Simulation summary

Q: What does DFT (r2SCAN) give for LaPdAl5 [P4/mmm]?
A: The mean Bader effective charge QB of La is 0.91 e, the mean Bader effective charge QB of Pd is -3.52 e and the mean Bader effective charge QB of Al is 0.52 e.

Q: What does DFT (r2SCAN) give for SrAg2Al5 [Immm]?
A: The mean Bader effective charge QB of Sr is 1.36 e, the mean Bader effective charge QB of Ag is -2.24 e and the mean Bader effective charge QB of Al is 0.62 e.

Q: What does DFT (r2SCAN) give for YHfGa3 [Cmcm]?
A: The mean Bader effective charge QB of Y is 1.63 e, the mean Bader effective charge QB of Hf is 1.37 e and the mean Bader effective charge QB of Ga is -1.00 e.

Task: estimate the DFT (r2SCAN) result for Lu5Ni2In4 [Pbam].
Answer: mean Bader effective charge QB of Lu 1.41 e, mean Bader effective charge QB of Ni -1.42 e and mean Bader effective charge QB of In -1.05 e

Task: estimate the DFT (r2SCAN) result for ScPd6Ge [Amm2].
Answer: mean Bader effective charge QB of Sc 1.64 e, mean Bader effective charge QB of Pd -0.33 e and mean Bader effective charge QB of Ge 0.36 e

Task: estimate the DFT (r2SCAN) result for SrPd6Cu6 [Immm].
Answer: mean Bader effective charge QB of Sr 1.36 e, mean Bader effective charge QB of Pd -0.31 e and mean Bader effective charge QB of Cu 0.08 e

Task: estimate the DFT (r2SCAN) result for BaCuAl6 [P4/mmm].
Answer: mean Bader effective charge QB of Ba 1.07 e, mean Bader effective charge QB of Cu -1.98 e and mean Bader effective charge QB of Al 0.15 e

Task: estimate the DFT (r2SCAN) result for V4Ru4Pt5 [I4/m].
Answer: mean Bader effective charge QB of V 1.22 e, mean Bader effective charge QB of Ru -0.26 e and mean Bader effective charge QB of Pt -0.77 e

Task: estimate the DFT (r2SCAN) result for Na3FeSe3 [P2_1/c].
Answer: mean Bader effective charge QB of Na 0.86 e, mean Bader effective charge QB of Fe 0.98 e and mean Bader effective charge QB of Se -1.18 e

Q: What does DFT (r2SCAN) give for NiSnS [Pca2_1]?
A: The mean Bader effective charge QB of Ni is 0.07 e, the mean Bader effective charge QB of Sn is 0.70 e and the mean Bader effective charge QB of S is -0.77 e.

Q: What does DFT (r2SCAN) give for CuSeF [P2/m]?
A: The mean Bader effective charge QB of Cu is 0.89 e, the mean Bader effective charge QB of Se is -0.14 e and the mean Bader effective charge QB of F is -0.75 e.

Task: estimate the DFT (r2SCAN) result for Zr5Ru4Pd [P4/mmm].
Answer: mean Bader effective charge QB of Zr 1.54 e, mean Bader effective charge QB of Ru -1.58 e and mean Bader effective charge QB of Pd -1.36 e

Task: estimate the DFT (r2SCAN) result for Cu2MnCr3S8 [Pmna].
Answer: mean Bader effective charge QB of Cu 0.64 e, mean Bader effective charge QB of Mn 1.34 e, mean Bader effective charge QB of Cr 1.40 e and mean Bader effective charge QB of S -0.85 e

Q: What does DFT (r2SCAN) give for Ba2Ir2Zn3Ga [Cm]?
A: The mean Bader effective charge QB of Ba is 1.20 e, the mean Bader effective charge QB of Ir is -1.38 e, the mean Bader effective charge QB of Zn is 0.08 e and the mean Bader effective charge QB of Ga is 0.12 e.

Q: What does DFT (r2SCAN) give for Sr2Pt3CuZn4 [P-4m2]?
A: The mean Bader effective charge QB of Sr is 1.43 e, the mean Bader effective charge QB of Pt is -1.26 e, the mean Bader effective charge QB of Cu is -0.14 e and the mean Bader effective charge QB of Zn is 0.27 e.

Task: estimate the DFT (r2SCAN) result for (NH4)2NaRh(NO2)6 [Fm-3].
Answer: mean Bader effective charge QB of Na 0.91 e, mean Bader effective charge QB of Rh 1.18 e, mean Bader effective charge QB of N 0.08 e, mean Bader effective charge QB of H 0.50 e and mean Bader effective charge QB of O -0.56 e

Task: estimate the DFT (r2SCAN) result for VNi14Ga [P4/mmm].
Answer: mean Bader effective charge QB of V 1.13 e, mean Bader effective charge QB of Ni -0.12 e and mean Bader effective charge QB of Ga 0.48 e

Q: What does r2SCAN+rVV10 give for Y7InSe5 [Cmcm]?
A: The mean Bader effective charge QB of Y is 1.52 e, the mean Bader effective charge QB of In is -2.28 e and the mean Bader effective charge QB of Se is -1.67 e.

Task: estimate the DFT (r2SCAN) result for KLi4Cu3F12 [Im-3].
Answer: mean Bader effective charge QB of K 0.89 e, mean Bader effective charge QB of Li 0.92 e, mean Bader effective charge QB of Cu 1.45 e and mean Bader effective charge QB of F -0.74 e

Task: estimate the DFT (r2SCAN) result for ScGa6Al2 [P21/c].
Answer: mean Bader effective charge QB of Sc 1.37 e, mean Bader effective charge QB of Ga -0.46 e and mean Bader effective charge QB of Al 0.69 e

Q: What does r2SCAN+rVV10 give for BaBi [C2/m]?
A: The mean Bader effective charge QB of Ba is 1.23 e and the mean Bader effective charge QB of Bi is -1.23 e.

Q: What does DFT (r2SCAN) give for Zr4Co3Ga16 [P4/mmm]?
A: The mean Bader effective charge QB of Zr is 1.39 e, the mean Bader effective charge QB of Co is -0.55 e and the mean Bader effective charge QB of Ga is -0.24 e.

Q: What does r2SCAN+rVV10 give for KNa2Sb [Fm-3m]?
A: The mean Bader effective charge QB of K is 0.69 e, the mean Bader effective charge QB of Na is 0.78 e and the mean Bader effective charge QB of Sb is -2.25 e.

Q: What does r2SCAN+rVV10 give for K6HgBr8 [R-3]?
A: The mean Bader effective charge QB of K is 0.84 e, the mean Bader effective charge QB of Hg is 0.77 e and the mean Bader effective charge QB of Br is -0.73 e.